We ran r²SCAN+rVV10 on the reaction Si-H* + Ta(NMe2)5 → Si-Ta(NMe2)4* + HNMe2 (ligand exchange on a hydrogen-ended surface) on H/Si(111) at a coverage of one H on each first-layer Si (A_cell = 1.15 nm²) (remark: not checked against measurements) and found that its E(pre-reaction complex) − E(surface) − E(gas-phase reactant) is -0.60 eV, its reaction energy from separated reactants to separated products is 0.61 eV, its E_rxn at the preferred site among those considered (non-interacting reactants to non-interacting products) is 0.53 eV, its reaction energy ΔE from non-interacting reactants to adsorbed products, desorption not included is 0.16 eV and its energy change on desorption of the product molecule (adsorbed → gas) is 0.45 eV.

When adsorbed AlH(CH₃)₂ on CoAl(110) (mixed Al/Co termination, CH₃ precoverage 6.6 nm⁻²) (slab cell with a surface area of 0.91 nm²) is calculated with r²SCAN+rVV10//rev-vdW-DF2 (remark: the same calculation in rev-vdW-DF2 missed its lab check on clean surfaces; the layer rearranges into a higher form than its reference, and a lower one may exist; an adsorbed state may be short-lived; it may split as it lands; the slab's lower magnetic state isn't used), the shift in adsorption energy vs. the clean surface (positive if weaker) is 0.72 eV.

We ran HSE06 on a Si dangling bond (backed by two C and one N) with added OH near the interface of nitrided SiO2 on 4H-SiC(11-20) (0.7 Å into the 4H-SiC from interface 2) (remark: one site in one model; shallow levels aren't counted; a lower structure may be missing; its depth differs with its charge) and found that its equilibrium defect charge for any Fermi-level position in the band gap of 4H-SiC is 0.00 e.

We ran RPBE on antimony diffusion along the (10-12)[1-210] symmetric tilt grain boundary in hexagonal close-packed ruthenium (remark: the same calculation in r2SCAN missed its lab check) and found that its Em of the substitutional Sb–Ru vacancy pair along [1-210] is 2.36 eV and its Em of the substitutional Sb–Ru vacancy pair along [10-1-1] is 2.81 eV.

We ran r2SCAN on an O atom (bonded to 3 Ga; 3.13 Å from the defect) at interstitial H (charge -1; as H on metal; nearest metals Ga at 1.6 Å, Ga at 1.9 Å, Ga at 2.6 Å, Ga at 2.9 Å and Ga at 3.0 Å) in non-crystalline In-Ga oxide of metal composition In:Ga = 1:5 (remark: such values missed their lab check; a learned potential made the glass; usually not the lowest form at this charge) and found that its NQCC C_Q for ¹⁷O is 6.40 MHz and its asymmetry parameter of the nuclear quadrupole interaction is 0.40.

When the band of the symmetric Al-C stretch of CH3 bonded to Al (3 modes per cell) at the reacting site after the step O-SiMe3* + Al2Me6 → O-Al2Me5* + SiMe4 (earlier: SiMe3(NMe2) binds at O-H and loses NMe2 as HNMe2) on hydroxyl-covered (0001) face of alpha-Al₂O₃ with 15.3 bridged OH groups/nm² (1.4 nm² per periodic cell) is calculated with r²SCAN+rVV10 (remark: such values missed their lab check in r2SCAN+rVV10; the product may have lower forms; less sure, as it couples to atoms that were held), the min. harmonic freq. in the band is 509 cm-1 and the ω_harm (highest mode of the band) is 547 cm-1.

We ran DD-PBE0 on hydrogen interstitial (H_i) in a-In-Al-Zn-O with In:Al:Zn = 3:1:2 (154-atom supercell, sample 4, EF at the CBM, referenced to ½H₂) (remark: a learned potential made the glass; not checked against measurements) and found that its formation energy E^f[X^q] of the lowest-energy site, q = +1 is -0.80 eV and its E_form at the most stable site (q = -1, hydride only for q = -1) is 0.45 eV.

When an O atom (neighbours Ga at 1.75 Å (which has 3 O), Zn at 1.89 Å (4 O), Zn at 1.91 Å (4 O); 3.47 Å from the defect) at an O vacancy (charge +2; the missing O was bonded to 2 Ga and 1 Zn; nearest metals Zn at 2.0 Å, Ga at 2.2 Å, Ga at 2.9 Å, Zn at 3.3 Å and Ga at 3.5 Å) in non-crystalline Ga-Zn oxide of metal composition Ga:Zn = 1:1 is calculated with r2SCAN (remark: such values missed their lab check; a learned potential made the glass; the sign means little, as η is near 1), the NQCC C_Q for ¹⁷O is -5.26 MHz and the asymmetry parameter of the nuclear quadrupole interaction is 0.99.